Simulation summary

| crystal | case | theory | remark | result |
|---|---|---|---|---|
| reaction Al(N(CH3)2)3* → Al(N(CH3)2)2* + N(CH3)2* on Al/Ni-terminated NiAl(110) precovered with 2.4 dmap per nm² | 1.64 nm² cell, dmap: 1-dimethylamino-2-propoxide | rev-vdW-DF2 | this method missed its lab check on clean surfaces' barriers; the surface itself rearranges; the layer rearranges into a higher form than its reference, and a lower one may exist; the layer has a lower arrangement that the search missed | activation barrier from the adsorbed reactant 0.81 eV |
| reaction MoO2(acac)2* → MoO2(acac)* + acac* on Mo(110) precovered with 9.1 CO per nm² | 1.75 nm² cell, acac: acetylacetonate | r2SCAN+rVV10//rev-vdW-DF2 | the same calculation in rev-vdW-DF2 missed its lab check on clean surfaces' barriers; DFT didn't follow the whole path | activation barrier from the adsorbed reactant 1.59 eV; energy of the transition state relative to the gas-phase reactant -2.80 eV; energy of the transition state less that on the clean surface, both relative to the gas 3.77 eV |
| the reaction RuO(cymene)* → Ru(cymene)* + O* on Ru(10-11) | cymene: p-cymene | optB88-vdW//rev-vdW-DF2 | the same calculation in rev-vdW-DF2 missed its lab check; an adsorbate's ring lies on the surface, and has nearly left its metal | activation barrier from the adsorbed reactant 0.37 eV |
| the reaction CH2C(O)CHCC* → CHC(O)CHCC* + H* on Rh(100) | - | RPBE//rev-vdW-DF2 | - | activation barrier from the adsorbed reactant 0.78 eV |
| surface reaction AlH(CH$_{3}$)Cl* → AlHCl* + CH$_{3}$* on η2 CuAl(001) (Al/Cu termination, b < c < a setting) | - | RPBE//rev-vdW-DF2 | - | activation barrier from the adsorbed reactant 0.73 eV; energy of the transition state relative to the gas-phase reactant -0.65 eV |
| splitting of surface-bound IrCl(CO)$_{3}$ into surface-bound Ir(CO)$_{3}$ and Cl on the Al/Ir-terminated (110) face of IrAl already carrying 15.6 adsorbed iridium atoms per square nanometer | 1.02 nm² surface supercell | RPBE//rev-vdW-DF2 | it may split as it lands | activation barrier from the adsorbed reactant 0.12 eV |
| reaction Ru(chd)(CO)* → Ru(CO)* + chd* on Al/Ru-terminated RuAl(110) | chd: 1,3-cyclohexadiene | r2SCAN+rVV10//rev-vdW-DF2 | the same calculation in rev-vdW-DF2 missed its lab check; the saddle has no imaginary mode on a rigid slab; close to its periodic image, so may depend on the cell's size; DFT didn't follow the whole path; the slab's lower magnetic state isn't used | activation barrier from the adsorbed reactant 1.08 eV |
| Hf(HI)(NH)I$_{3}$* → Hf(NH)I$_{3}$* + HI* on Hf/N-terminated HfN(100) | - | r2SCAN+rVV10//rev-vdW-DF2 | the same calculation in rev-vdW-DF2 missed its lab check; freeing the products takes more than this barrier; a reactant or product has no intact minimum | activation barrier from the adsorbed reactant 0.23 eV |
| cleavage of AlFI$_{3}$* into AlFI$_{2}$* + I* on a D0₂₃ ZrAl$_{3}$(110) slab terminated by Al | - | r2SCAN+rVV10//rev-vdW-DF2 | the same calculation in rev-vdW-DF2 missed its lab check | activation barrier from the adsorbed reactant 0.42 eV |
| Si(CH$_{3}$)$_{3}$(OC(CH$_{3}$)(CHC(CH$_{3}$)(O)))* → acac* + Si(CH$_{3}$)$_{3}$* on Cu(111) | acac: acetylacetonate | r2SCAN+rVV10//rev-vdW-DF2 | the same calculation in rev-vdW-DF2 missed its lab check | activation barrier from the adsorbed reactant 1.47 eV; energy of the transition state relative to the gas-phase reactant 0.10 eV |
| the reaction SiClN(CH3)2* → N(CH3)2* + SiCl* on Ni/Si-terminated NiSi(010) (axes b < a < c) | - | rev-vdW-DF2 | this method missed its lab check | activation barrier from the adsorbed reactant 0.31 eV |
| the reaction HCOOH* → HCOO* + H* on Ir(211) precovered with 1.6 (MeCp) per nm² | 1.82 nm² cell | optB88-vdW//rev-vdW-DF2 | the same calculation in rev-vdW-DF2 missed its lab check on clean surfaces' barriers | activation barrier from the adsorbed reactant 0.18 eV; reverse activation barrier from the separately adsorbed products 1.39 eV |